formula  space group  theory  result
Sb<sub>4</sub>S<sub>5</sub>Cl<sub>2</sub>  Pnma  r2SCAN+rVV10  average QTAIM atomic volume of Sb 23.8 Å3; average QTAIM atomic volume of S 27.2 Å3; average QTAIM atomic volume of Cl 26.8 Å3
Sc<sub>2</sub>Mg<sub>3</sub>Ag<sub>4</sub>  P-3m1  r2SCAN  average QTAIM atomic volume of Sc 12.6 Å3; average QTAIM atomic volume of Mg 7.6 Å3; average QTAIM atomic volume of Ag 31.5 Å3
Cs<sub>4</sub>TlPb<sub>3</sub>F<sub>12</sub>  Im-3m  r2SCAN  average QTAIM atomic volume of Cs 37.5 Å3; average QTAIM atomic volume of Tl 21.3 Å3; average QTAIM atomic volume of Pb 20.5 Å3; average QTAIM atomic volume of F 17.5 Å3
Au4InSnSb2  I4/mmm  r2SCAN  average QTAIM atomic volume of Au 24.9 Å3; average QTAIM atomic volume of In 19.1 Å3; average QTAIM atomic volume of Sn 20.6 Å3; average QTAIM atomic volume of Sb 22.5 Å3
Cr2MnC2  No. 63  r2SCAN  average QTAIM atomic volume of Cr 8.8 Å3; average QTAIM atomic volume of Mn 8.7 Å3; average QTAIM atomic volume of C 9.6 Å3
MgIr  Pm-3m  r2SCAN  average QTAIM atomic volume of Mg 4.8 Å3; average QTAIM atomic volume of Ir 24.7 Å3
Fr<sub>2</sub>KInF<sub>6</sub>  Fm-3m  r2SCAN  average QTAIM atomic volume of Fr 38.5 Å3; average QTAIM atomic volume of K 18.2 Å3; average QTAIM atomic volume of In 11.0 Å3; average QTAIM atomic volume of F 16.3 Å3
SrLaB<sub>12</sub>  Fm-3m  r2SCAN  average QTAIM atomic volume of Sr 16.5 Å3; average QTAIM atomic volume of La 19.9 Å3; average QTAIM atomic volume of B 9.0 Å3
C<sub>14</sub>H<sub>12</sub>CuN<sub>6</sub>NiO<sub>2</sub>  C2/c  r2SCAN+rVV10  average QTAIM atomic volume of Cu 9.6 Å3; average QTAIM atomic volume of Ni 12.8 Å3; average QTAIM atomic volume of C 10.4 Å3; average QTAIM atomic volume of O 17.9 Å3; average QTAIM atomic volume of N 17.5 Å3; average QTAIM atomic volume of H 4.3 Å3
BaPbMgBr6  P-31c  r2SCAN+rVV10  average QTAIM atomic volume of Ba 29.0 Å3; average QTAIM atomic volume of Pb 25.3 Å3; average QTAIM atomic volume of Mg 6.0 Å3; average QTAIM atomic volume of Br 41.7 Å3
KReH2Cl8  P-1  r2SCAN+rVV10  average QTAIM atomic volume of K 22.5 Å3; average QTAIM atomic volume of Re 12.3 Å3; average QTAIM atomic volume of H 3.6 Å3; average QTAIM atomic volume of Cl 28.8 Å3
ZrRhPt  P63/mmc  r2SCAN  average QTAIM atomic volume of Zr 12.1 Å3; average QTAIM atomic volume of Rh 17.7 Å3; average QTAIM atomic volume of Pt 19.8 Å3
Ca2MgZn3Ga4  P-4m2  r2SCAN  average QTAIM atomic volume of Ca 14.7 Å3; average QTAIM atomic volume of Mg 6.9 Å3; average QTAIM atomic volume of Zn 20.3 Å3; average QTAIM atomic volume of Ga 24.7 Å3
Ni3AlSi2  P-3m1  r2SCAN  average QTAIM atomic volume of Ni 12.6 Å3; average QTAIM atomic volume of Al 4.5 Å3; average QTAIM atomic volume of Si 12.1 Å3
NH<sub>4</sub>Y(SO<sub>4</sub>)<sub>2</sub>·H<sub>2</sub>O  P2<sub>1</sub>/c  r2SCAN  average QTAIM atomic volume of N 14.9 Å3; average QTAIM atomic volume of H 2.4 Å3; average QTAIM atomic volume of Y 12.1 Å3; average QTAIM atomic volume of S 3.4 Å3; average QTAIM atomic volume of O 15.5 Å3
Ti<sub>4</sub>In<sub>3</sub>  P6/mmm  r2SCAN  average QTAIM atomic volume of Ti 15.7 Å3; average QTAIM atomic volume of In 23.6 Å3
Zr<sub>2</sub>CoPt  Amm2  r2SCAN  average QTAIM atomic volume of Zr 14.2 Å3; average QTAIM atomic volume of Co 18.8 Å3; average QTAIM atomic volume of Pt 24.4 Å3
Ca<sub>2</sub>NiPd<sub>3</sub>Ga<sub>4</sub>  P-4m2  r2SCAN  average QTAIM atomic volume of Ca 13.8 Å3; average QTAIM atomic volume of Ni 16.6 Å3; average QTAIM atomic volume of Pd 23.3 Å3; average QTAIM atomic volume of Ga 17.0 Å3
CaLa4Al5  P4/mmm  r2SCAN  average QTAIM atomic volume of Ca 14.8 Å3; average QTAIM atomic volume of La 25.5 Å3; average QTAIM atomic volume of Al 31.2 Å3
CoIrAl<sub>2</sub>  P4/mmm  r2SCAN  average QTAIM atomic volume of Co 17.4 Å3; average QTAIM atomic volume of Ir 23.0 Å3; average QTAIM atomic volume of Al 4.7 Å3
SrPtAuSb2  P21/m  r2SCAN  average QTAIM atomic volume of Sr 19.7 Å3; average QTAIM atomic volume of Pt 26.7 Å3; average QTAIM atomic volume of Au 25.5 Å3; average QTAIM atomic volume of Sb 25.1 Å3
Ti<sub>2</sub>NbIn  P4/mmm  r2SCAN  average QTAIM atomic volume of Ti 13.0 Å3; average QTAIM atomic volume of Nb 22.0 Å3; average QTAIM atomic volume of In 25.3 Å3
Zr<sub>3</sub>Cr<sub>8</sub>Al  P1  r2SCAN  average QTAIM atomic volume of Zr 16.0 Å3; average QTAIM atomic volume of Cr 16.4 Å3; average QTAIM atomic volume of Al 17.4 Å3
WRu<sub>2</sub>Ir  Cmcm  r2SCAN  average QTAIM atomic volume of W 12.7 Å3; average QTAIM atomic volume of Ru 13.8 Å3; average QTAIM atomic volume of Ir 16.3 Å3